{"formula": "As vacancy near the Al2O3/In0.5Ga0.5As(001) interface with As termination", "case": "9.7 Å into the In0.5Ga0.5As from interface 1, the upper As-terminated (001) face of In0.5Ga0.5As against Al2O3, at a site bonded to 2 Ga + 2 In, Fermi level at the VBM of In0.5Ga0.5As, against grey As", "xc": "DFT (r2SCAN)", "remark": "one site in one model; not converged with the cell's size; not checked against measurements", "E_f (q = -1) [eV]": 3.22}
{"formula": "zinc monoxide (ZnO)", "case": "(Na(Zn) + Li(i)) complex, charge 0, Cs symmetry, local vibrational mode: the highest of 2", "xc": "PBEsol at r2SCAN's lattice", "remark": "its lab check passed, but had no case like this; the structure may be metastable in r2SCAN", "harmonic wavenumber ν̃ [cm-1]": 637}
{"formula": "germanium (Ge)", "case": "(Ga(Ge) + N(Ge)) complex, at the measured lattice, charge -1, spin 1/2, about C3v symmetry, nucleus: Ga with 1 N at 2.14 Å and 3 Ge at 2.48 Å, part of the defect, 3.4 Å from the atom with the most spin", "xc": "r2SCAN on HSE06 geometries", "remark": "the cell is far too small for this state; sensitive to the k-mesh; rough, as it's sensitive to the k-mesh; the isotropic part lacks core polarization; in a test radical the isotropic part was over 25% off the all-electron value", "isotropic hyperfine parameter a(⁶⁹Ga) [MHz]": -14.9, "b(⁶⁹Ga) (axial hf term, A∥ = a + 2b) [MHz]": 5.43}
{"formula": "disilicon dinitride oxide (Si2N2O)", "case": "primary O recoil, sinoite structure, axes c < b < a, bonded to 2 Si, 200-atom cell at 0 K, kicked about 3° off the line of one of its bonds, towards that neighbour, 3° from pointing at a bonded neighbour, 84° from the c axis, on a line that passes 0.1 Å from the Si atom 1.6 Å ahead", "xc": "r2SCAN molecular dynamics", "remark": "this method missed its lab check in oxides; the pseudopotentials are a few % off in the closest collision; a lower window of damage may have been missed; from the kinematics of one head-on collision with a free atom", "threshold Xe ion energy for any lasting displacement damage [eV]": 127, "threshold electron energy for any lasting knock-on damage [keV]": 281}
{"formula": "Ga-Zn-O in the amorphous phase (Ga:Zn at. ratio 1:2)", "case": "Zn atom (bonded to 4 O at 1.91 to 2.03 Å), defect-free, quenched sample 4", "xc": "LAK on r2SCAN geometries", "remark": "such values missed their lab check; a learned potential made the glass", "⁶⁷Zn quadrupolar coupling constant C_Q [MHz]": -21.6}
{"formula": "RP-phase Ba5Ti4O13", "case": "stress-free, space group Fmm2, the ideal Ruddlesden-Popper cell's axes a ≤ b, single domain at 0 K and fixed strain", "xc": "r2SCAN+rVV10 with PBEsol's Born charges and ε∞", "remark": "this method missed its lab check; functionals disagree over twofold along one direction; the cell is polar, so this may be a frozen ferroelectric's response", "static k-value in the a direction": 45.2, "static dielectric constant along b": 45.2, "static dielectric constant along c": 49.6}
{"formula": "(111) SrF2", "case": "reaction Sr(py)* + pyridine(g) → Sr(py)2* (py = pyridine) at a top Sr atom (originally bonded to 7 F), 1.29 nm² cell", "xc": "HSE06-D3(BJ)//r2SCAN+rVV10", "remark": "not checked against measurements; a state may be metastable; crowded by its periodic images", "reaction energy of ligand uptake [eV]": -0.39}
{"formula": "interstitial W in amorphous Si2N2O", "case": "mean over cells' lowest sites", "xc": "HSE06 on r2SCAN geometries", "remark": "not checked against measurements; a learned potential made the glass; the guest binds to a flaw of the glass in some cells", "(2+/3+) level relative to the valence band maximum [eV]": 0.29, "(+/2+) level relative to the valence band maximum [eV]": 1.23, "(0/+) level relative to the valence band maximum [eV]": 2.20}
{"formula": "Mg at an Ni site in a-Ni50Zr50", "case": "mean over sites", "xc": "DFT (r2SCAN)", "remark": "a learned potential made the glass", "net Bader charge of Mg [e]": 1.32, "Bader volume of Mg [Å^3]": 7.0, "m_Mg [μ_B]": 0, "shortest Mg–X distance (X = any atom) [Å]": 2.57}
{"formula": "perovskite polymorph of LaLuO3", "case": "(111) film at 0% biaxial strain, space group Pnma, pseudocubic axes a ≤ b ≤ c", "xc": "PBEsol on r2SCAN+rVV10 geometries", "remark": "not checked against measurements", "average lanthanum Born charge along a [e]": 4.30, "average La Born charge Z* parallel to b [e]": 4.30, "⟨Z*cc⟩ of La [e]": 3.81, "average lutetium Born charge along a [e]": 3.84, "average Lu Born charge Z* parallel to b [e]": 3.84, "⟨Z*cc⟩ of Lu [e]": 3.80}
{"formula": "SiF4 + HN(CH3)2 → SiF3N(CH3)2 + HF protolysis transition state in the gas phase", "case": "singlet path", "xc": "ωB97X-D3(BJ)", "Si-F distance (breaking bond) [Å]": 2.19, "order of the breaking silicon-fluorine bond from Mayer analysis": 0.36, "H-N distance (breaking bond) [Å]": 1.29, "order of the breaking hydrogen-nitrogen bond from Mayer analysis": 0.43, "length of the forming Si–N bond [Å]": 1.79, "Mayer's bond order for the nascent silicon-nitrogen bond": 0.94}
{"formula": "α-quartz SiO2", "sg": "P3221", "case": "Ga on Si's site next to interstitial Na, charge +1, spin 1/2, about C1 symmetry, nucleus: O with 2 Si at 1.60 to 1.63 Å, 2.54 Å from the atom with the most spin", "xc": "r2SCAN on HSE06 geometries", "remark": "HSE06, which gave the structure, may spread the hole too far", "¹⁷O CQ [MHz]": -4.51, "net unpaired spin inside the atomic Voronoi polyhedron [electrons]": 0.088}